Computed values

Q: What does r2SCAN give for amorphous Ca6Al3Ga (remark: a learned potential made the glass)?
A: The harmonic heat capacity (100 K) is 0.440 J/(g K), the harmonic heat capacity (150 K) is 0.531 J/(g K), the harmonic heat capacity (200 K) is 0.573 J/(g K), the harmonic heat capacity (250 K) is 0.594 J/(g K), the harmonic heat capacity (300 K) is 0.607 J/(g K) and the harmonic heat capacity (400 K) is 0.619 J/(g K).